Simulation summary

- PuRu (Pm3̄m, No. 221), (1 1 0) slab, 9.4 Å thick film: PBEsol+SOC (remark: doubtful) net spin moment 1.96 μ_B/atom
- CdAt₂ (R3̄m, No. 166), 2D sheet, 4 monolayers: rVV10 IP 5.84 eV
- La₈GeSe₇ (I4/mmm, No. 139), neutral interstitial H, periodic cell with 32 atoms: DFT-PBEsol density of states N(E) averaged over approximately EF ± 0.4 eV 0.512 states/eV per atom
- ScCuOS (P4/nmm, No. 129), (1 0 0) slab, 3.6 Å thick film: HSE06+BSE EB of the lowest-lying direct exciton 1.286 eV, excitation energy of the lowest-lying bright excitonic state 1.248 eV
- Sc₂Se₂Te (Immm, No. 71): hybrid DFT (HSE06) calculated minimum direct band gap 2.105 eV
- weberite-type Ag₂CoAlF₇, Cl on the F site (next to 2 Co), 1/28 substitution: HISS calculated largest Eg near the Fermi energy 4.464 eV, calculated occupied-unoccupied gap 4.464 eV, net magnetic moment of the simulation cell (spin only) 12 μB, highest spin magnetic moment among all atomic sites 2.760 μB
- LaAu₂ZnGa₂ (P3̄m1, No. 164), (112̄0) slab, 4.4 Å thick film: hybrid DFT (HSE06) vacuum work function 4.18 eV
- YVSe4 (I41/a): revTPSS cell volume per atom 24.9 Å3/atom
- CdS (Pmmn, No. 59), (0 1 0) slab, 19.1 Å thick film: HSEsol+SOC calculated electronic band gap 2.27 eV [experiment: bulk CdS (greenockite, P63mc): band gap = 2.4 eV]
- HgBiAs (P3m1), neutral Bi-on-As antisite, 27-atom cell, from the pure elements: DFT-PBEsol ΔEf 0.22 eV
- HfRh₃Ge₂ (P6₃/mmc, No. 194): DFT (r2SCAN) enthalpy of formation -0.78 eV/atom
- CaZnOS (P63mc), (11-20) surface, 3.7 Å film: hybrid DFT (HSE06) IP 6.28 eV
- SrNi₂Mg₃ (P6/mmm, No. 191): DFT (r2SCAN) density of states N(E) averaged over approximately EF ± 0.4 eV 0.528 states/eV per atom, Voigt–Reuss–Hill shear modulus 29.92 GPa, Young's modulus E in the Hill approximation 75.45 GPa, second-order elastic constant C11 82.34 GPa, second-order elastic constant C12 27.07 GPa, second-order elastic constant C13 41.20 GPa
- CsRu₂AsP (Cmcm, No. 63): optB88-vdW (remark: doubtful: it includes the strain energy of another functional's geometry) energy relative to the composition-weighted average of CsRu₂As₂ and CsRu₂P₂ in their I4/mmm forms -1.319 meV/atom
- Mg₂CdZn₂Se₅ (Imm2, No. 44), (1 0 0) slab, 6.2 Å thick film: DFT-PBEsol IP 5.77 eV
- KH (Fm3̄m, No. 225), Rb on the K site, 1/16 substitution: DFT-PBEsol energy of substitution 0.10 eV